DFT results

[hybrid DFT (HSE06)] Y8PtSe3S4 [R-3m]: mean density of states in a window of roughly ±0.4 eV centred on E_F = 0.395 states/eV per atom
[PBEsol+SOC] LaNpAu4Ge4 [Cmmm]: mean density of states in a window of roughly ±0.4 eV centred on E_F = 0.971 states/eV per atom